{"compound": "Sr4OI6", "space_group": "P63mc", "system": "at T = 300 K", "method": "r2SCAN+rVV10", "frequency below which phonons contribute 50% of κ_L [cm-1]": 23, "frequency below which phonons contribute 90% of κ_L [cm-1]": 85}
{"compound": "LaKP4O12", "space_group": "P21", "system": "at T = 300 K", "method": "r2SCAN", "frequency below which phonons contribute 50% of κ_L [cm-1]": 42, "frequency below which phonons contribute 90% of κ_L [cm-1]": 446}
{"compound": "HoNaSe2", "space_group": "R-3m", "system": "at T = 300 K", "method": "r2SCAN+rVV10", "frequency below which phonons contribute 50% of κ_L [cm-1]": 66, "frequency below which phonons contribute 90% of κ_L [cm-1]": 141}
{"compound": "Zn2MnSbO6", "space_group": "P1", "system": "at 600 K", "method": "r2SCAN+U", "frequency below which phonons contribute 50% of κ_L [cm-1]": 61, "frequency below which phonons contribute 90% of κ_L [cm-1]": 215}
{"compound": "AlGaSrSe4", "space_group": "P4/nbm", "system": "at T = 300 K", "method": "r2SCAN+rVV10", "frequency below which phonons contribute 50% of κ_L [cm-1]": 44, "frequency below which phonons contribute 90% of κ_L [cm-1]": 129}
{"compound": "AlGeSe", "space_group": "R-3m", "system": "at T = 600 K", "method": "r2SCAN+rVV10", "frequency below which phonons contribute 50% of κ_L [cm-1]": 61, "frequency below which phonons contribute 90% of κ_L [cm-1]": 122}
{"compound": "AgSrP", "space_group": "P63/mmc", "system": "at T = 300 K", "method": "r2SCAN", "frequency below which phonons contribute 50% of κ_L [cm-1]": 70, "frequency below which phonons contribute 90% of κ_L [cm-1]": 134}
{"compound": "Nb2MnMg2O8", "space_group": "C2/c", "system": "at T = 300 K", "method": "r2SCAN+U", "frequency below which phonons contribute 50% of κ_L [cm-1]": 72, "frequency below which phonons contribute 90% of κ_L [cm-1]": 259}
{"compound": "Ta2Ni2Mg2O9", "space_group": "P-3c1", "system": "at T = 300 K", "method": "r2SCAN+U", "frequency below which phonons contribute 50% of κ_L [cm-1]": 66, "frequency below which phonons contribute 90% of κ_L [cm-1]": 118}
{"compound": "ZnNiSnO4", "space_group": "Imma", "system": "at 600 K", "method": "r2SCAN+U", "frequency below which phonons contribute 50% of κ_L [cm-1]": 62, "frequency below which phonons contribute 90% of κ_L [cm-1]": 144}
{"compound": "LaAu2O4", "space_group": "C2/c", "system": "at 300 K", "method": "r2SCAN", "frequency below which phonons contribute 50% of κ_L [cm-1]": 50, "frequency below which phonons contribute 90% of κ_L [cm-1]": 108}
{"compound": "NbS", "space_group": "P-6m2", "system": "at 300 K", "method": "r2SCAN", "frequency below which phonons contribute 50% of κ_L [cm-1]": 108, "frequency below which phonons contribute 90% of κ_L [cm-1]": 178}
{"compound": "WIn2O6", "space_group": "P42/mnm", "system": "at T = 600 K", "method": "r2SCAN", "frequency below which phonons contribute 50% of κ_L [cm-1]": 65, "frequency below which phonons contribute 90% of κ_L [cm-1]": 173}
{"compound": "chalcopyrite BeSiN2", "system": "at T = 300 K", "method": "r2SCAN", "frequency below which phonons contribute 50% of κ_L [cm-1]": 218, "frequency below which phonons contribute 90% of κ_L [cm-1]": 475}
{"compound": "AsSBr", "space_group": "P21/c", "system": "at T = 300 K", "method": "r2SCAN+rVV10", "frequency below which phonons contribute 50% of κ_L [cm-1]": 33, "frequency below which phonons contribute 90% of κ_L [cm-1]": 94}
{"compound": "La2SiO4Te", "space_group": "Pbcm", "system": "at T = 600 K", "method": "r2SCAN", "frequency below which phonons contribute 50% of κ_L [cm-1]": 57, "frequency below which phonons contribute 90% of κ_L [cm-1]": 258}
{"compound": "PtGeS4", "space_group": "C2/m", "system": "at T = 300 K", "method": "r2SCAN+rVV10", "frequency below which phonons contribute 50% of κ_L [cm-1]": 64, "frequency below which phonons contribute 90% of κ_L [cm-1]": 139}
{"compound": "purple plague (Al2Au)", "system": "at T = 600 K", "method": "r2SCAN", "frequency below which phonons contribute 50% of κ_L [cm-1]": 71, "frequency below which phonons contribute 90% of κ_L [cm-1]": 243}
{"compound": "Pr4NS3Cl3", "space_group": "P63mc", "system": "at T = 300 K", "method": "r2SCAN", "frequency below which phonons contribute 50% of κ_L [cm-1]": 49, "frequency below which phonons contribute 90% of κ_L [cm-1]": 243}
{"compound": "ScSbSe3", "space_group": "P21/m", "system": "at T = 600 K", "method": "r2SCAN+rVV10", "frequency below which phonons contribute 50% of κ_L [cm-1]": 32, "frequency below which phonons contribute 90% of κ_L [cm-1]": 90}
{"compound": "InTeO3F", "space_group": "P21/c", "system": "at T = 300 K", "method": "r2SCAN+rVV10", "frequency below which phonons contribute 50% of κ_L [cm-1]": 40, "frequency below which phonons contribute 90% of κ_L [cm-1]": 123}
{"compound": "Bi4Ni4Zr3", "space_group": "I-42m", "system": "at T = 600 K", "method": "r2SCAN", "frequency below which phonons contribute 50% of κ_L [cm-1]": 40, "frequency below which phonons contribute 90% of κ_L [cm-1]": 101}
{"compound": "perovskite CrSmO3", "system": "at T = 600 K", "method": "r2SCAN+U", "frequency below which phonons contribute 50% of κ_L [cm-1]": 64, "frequency below which phonons contribute 90% of κ_L [cm-1]": 255}
{"compound": "MnI2", "space_group": "P-3m1", "system": "at 300 K", "method": "r2SCAN+U+rVV10", "frequency below which phonons contribute 50% of κ_L [cm-1]": 39, "frequency below which phonons contribute 90% of κ_L [cm-1]": 79}